The (10-10) surface of PbHgEu (P63mc) (4.3 Å thin film) was studied in hybrid DFT (HSE06), where its spin polarisation near the Fermi level equals 21.36 % and its largest spin moment on one atom equals 7.058 μB.

SnZnPAs (I212121) was studied in r²SCAN+rVV10, where its energy of formation equals -0.25 eV/atom.

Within DFT (r2SCAN), Mn_Bi in BiLa2SbTe2 (P-4m2) (1 out of 4) (remark: doubtful) is found to have a substitution energy of 1.28 eV.

Within DFT (r2SCAN), HgCd3SeTe3 (Cm) is found to have an energy of formation of -0.50 eV/atom.

Within GAM, L12 AuCu3 (Pm-3m) is found to have a density of states within about 0.4 eV of the Fermi level of 0.287 states/eV per atom.

The (110) surface of Cd2OSe (Cmc21) (3.6 Å thin film) was studied in DFT-LDA, where its calculated smallest direct gap equals 1.836 eV.

Within hybrid DFT (HSE06), neutral V_Tl in TaTl3S3Se (R3m) (32-atom supercell) is found to have a calculated widest gap near the Fermi level of 2.941 eV and a calculated gap between filled and empty levels of 0.000 eV.

Within PBEsol+DMFT, Lu substituting for Y in YMn2PN (Cmcm) (1 in 6) is found to have a largest lasting moment of a d shell in the paramagnet of 0.859 μB and a largest instantaneous moment of a d shell of 2.143 μB.